Calculated properties

1. MoNbO₄ (Cmmm): r²SCAN+U bulk modulus B0 222 GPa